First-principles data

crystal & space group & case & functional & remark & result \\
\hline
wurtzite GaN & P63mc & F on N's site next to P on N's site, charge 0 & r²SCAN & such values missed their lab check & initial-state N 1s core-level shift ΔE$_{B}$ with respect to the perfect crystal for the atom at 2.6 Å from the defect centre 0.09 eV; initial-state N 1s core-level shift (CLS) in binding energy vs. pristine bulk, mean over 2 atoms 3.2 Å from the defect centre -0.31 eV; initial-state N 1s core-level shift ΔE$_{B}$ with respect to the perfect crystal for the atom at 3.3 Å from the defect centre -0.01 eV; initial-state N 1s core-level shift ΔE$_{B}$ with respect to the perfect crystal for the atom at 3.5 Å from the defect centre 0.38 eV; initial-state N 1s core-level shift ΔE$_{B}$ with respect to the perfect crystal for the atom at 3.9 Å from the defect centre 0.05 eV; initial-state N 1s core-level shift ΔE$_{B}$ with respect to the perfect crystal for the atom at 4.0 Å from the defect centre 0.18 eV \\
β-Si3N4 & P63/m & Sb on N's site, charge 0, on the N site with 3 Si at 1.73 to 1.74 Å & r²SCAN & such values missed their lab check & initial-state N 1s core-level binding energy shift relative to the pristine crystal, averaged over 2 atoms at 2.9 Å from the defect center (lower value of 2 inequivalent site types at that distance) -0.27 eV; mean N 1s BE shift vs. defect-free bulk in the initial-state approximation (2 atoms 2.9 Å from the defect centre, higher-valued of 2 groups at this distance) -0.08 eV; initial-state N 1s core-level shift (CLS) in binding energy vs. pristine bulk, mean over 2 atoms 3.1 Å from the defect centre 0.07 eV; initial-state N 1s core-level shift ΔE$_{B}$ with respect to the perfect crystal for the atom at 3.2 Å from the defect centre 0.17 eV; initial-state N 1s core-level shift (CLS) in binding energy vs. pristine bulk, mean over 2 atoms 3.3 Å from the defect centre 0.17 eV; initial-state N 1s core-level shift ΔE$_{B}$ with respect to the perfect crystal for the atom at 3.6 Å from the defect centre 0.21 eV \\